Computed values

crystal  symmetry  case  experiment  method  remark  CBM depth below vacuum [eV]
trigonal ordered Ga0.5Al0.5P0.75As0.25  P3m1, #156  (11-20) slab, slab thickness = 9.7 Å  -  HISS+SOC  -  3.67
Sn2PtS5Se  -  neutral Sn vacancy (next to 6 S) in a sheet, 27-atom cell  -  HSE12  doubtful  4.19
tetragonal ordered Mg0.4Cd0.6Se0.4Te0.6  I-4m2, #119  (100) slab, slab thickness = 6.7 Å  -  DFT (PBEsol)  -  3.90
rhombohedral KCrSeTe  R3m, #160  (11-20) slab, slab thickness = 7.9 Å  -  hybrid DFT (HSE06)  -  3.51
orthorhombic YbMgGe  Pnma, #62  (100) slab, slab thickness = 3.6 Å  -  DFT (PBEsol)  -  2.53
CaPbO3  Pnma  (001) surface, 11.3 Å film  -  DFT (r2SCAN)  -  5.23
rhombohedral KBrF6  R-3m, #166  (11-20) slab, slab thickness = 3.8 Å  -  HISS+SOC  -  3.77
trigonal Sr2MgS3  P-3m1, #164  (10-10) slab, slab thickness = 7.0 Å  -  TASK  -  0.95
tetragonal ordered CdS0.4Se0.6  I-4m2, #119  (100) slab, slab thickness = 8.5 Å  -  HSEsol  -  4.12
Zn3SeTe2  P63mc  (10-10) surface, 7.2 Å film  -  DFT (PBEsol)  -  3.71
rhombohedral ordered Rb2S0.5Se0.5  R-3m, #166  (11-20) slab, slab thickness = 8.3 Å  -  DFT (PBEsol)  -  1.83
orthorhombic Cu2O  Cmcm, #63  (100) slab, slab thickness = 11.0 Å  Cu2O (Pn-3m): electron affinity 3.1 eV (approximate value)  DFT (r2SCAN)  -  4.34
Rb2PdO2  Cmc21  (010) surface, 11.2 Å film  -  DFT (PBEsol)  -  1.59
trigonal Ga3As2Sb  P31m, #157  (10-10) slab, slab thickness = 18.5 Å  -  DFT (PBEsol)  -  4.16
MgZn2O3  P-3m1  (11-20) surface, 9.0 Å film  -  DFT (LDA)  -  4.63
rhombohedral ZrSHBr  R3m, #160  freestanding sheet, 1 monolayer  -  HSEsol  doubtful  4.37